Simulation summary

| Compound | Space group | System | Theory | Remark | Highest phonon wavenumber at q = 0 (without LO–TO splitting) [cm-1] |
|---|---|---|---|---|---|
| Pd3CaB | P4mm | +4.5% shear strain between [001] and [110] | DFT-PBEsol | without LO-TO splitting | 529 |